Simulation summary

- amorphous InGaZnO4 (cooled at 3 K/ps), Ga atom (bonded to 4 O at 1.85 to 1.89 Å) (the higher in coupling of 2 such), defect-free, quenched sample 5: r2SCAN with semicore states (remark: such values missed their lab check; a learned potential made the glass) ⁷¹Ga quadrupolar coupling constant C_Q 23.6 MHz
- amorphous In-Ga-Zn oxide (In:Ga:Zn = 1:3:2), Ga atom (bonded to 4 O; 3.87 Å from the defect) at an O vacancy (charge 0; the missing O was bonded to 1 In, 1 Ga and 1 Zn; nearest metals Zn at 1.7 Å, In at 2.0 Å, Ga at 2.6 Å, Zn at 3.2 Å and Ga at 3.6 Å): HSE06 on r2SCAN geometries (remark: such values missed their lab check; a learned potential made the glass; the sign means little, as η is near 1) ⁷¹Ga quadrupolar coupling constant C_Q 9.2 MHz